C_O in an amorphous-Al2O3 stack between TaN(001) electrodes carrying 4.8×10¹⁴ additional O per cm² (2.1 Å from the outermost atomic plane of the electrode at interface 1, coordinated by 2 Al and 1 Ta, 8.0×10¹³ cm⁻²) was studied in HSE06 (remark: one site in one model), where its number of electrons the electrode gains from the defect, from Bader analysis equals -0.27 and its atoms-in-molecules (AIM) net charge on the carbon atom equals -1.83 e.